DFT results

| formula | case | functional | Ga 4p share of the extra electron's orbital in the relaxed anion [%] | Ga 4s share of the extra electron's orbital in the relaxed anion [%] | C 2p share of the extra electron's orbital in the relaxed anion [%] | H 1s share of the extra electron's orbital in the relaxed anion [%] | C 2s share of the extra electron's orbital in the relaxed anion [%] | share of the extra electron's orbital in the relaxed anion that lies outside the free atoms' occupied shells [%] |
|---|---|---|---|---|---|---|---|---|
| gaseous GaMe2(hmds) | name: (bis(trimethylsilyl)amido)dimethylgallium | ωB97M-V//ωB97X-D3(BJ) | 52 | 17 | 9 | 6 | 4 | 7 |